Simulation summary

When a (100)-oriented surface of MgZn4Se4Te (Imm2, #44) (8.2 Å thick) is calculated with r2SCAN+D4, the conduction band minimum below the vacuum level is 3.56 eV.
We ran r2SCAN on a neutral zinc vacancy defect (VZn) (site 5 of 6) in MgZn3S4 (P3m1, #156) (48-atom cell, μi = μi(pure element)) (remark: doubtful: it includes the strain energy of another functional's geometry) and found that its ΔEf is 4.71 eV.
When Cd4HgTeSSe3 (Pm, #6) is calculated with HLE17, the electron effective mass m* is 0.11 m₀.
When MnP-type ZrTe (Pnma, #62) is calculated with r2SCAN, the bulk modulus K is 91 GPa.